Computed values

We ran r2SCAN on orthorhombic NbNiP2 (space group Pnma) and found that its reflectance (450 nm) is 45 %, its reflectance (550 nm) is 48 %, its reflectance (633 nm) is 49 % and its reflectance (650 nm) is 49 %.
We ran r2SCAN on monoclinic Ca3PtSi3 (space group C2/m) and found that its absorption of a small sphere in water (400 to 700 nm) is 14 μm²/μm³ and its absorption of a small sphere in water (700 to 1350 nm) is 8.8 μm²/μm³.
We ran r2SCAN on tetragonal MgNi2Al9 (space group I41/amd) and found that its plasma frequency is 3.77 eV, its rms Fermi velocity is 6.05 ×10⁵ m/s, its resistivity times mean free path is 22.2 ×10⁻¹⁶ Ω m², its lowest plasma frequency is 3.64 eV, its highest plasma frequency is 3.83 eV and its resistivity times mean free path along best axis is 21.6 ×10⁻¹⁶ Ω m².
We ran r2SCAN+U on monoclinic Ca2Fe7O11 (space group C2/m) and found that its mean Bader charge (Ca) is 1.58 e, its mean Bader charge (Fe) is 1.68 e and its mean Bader charge (O) is -1.36 e.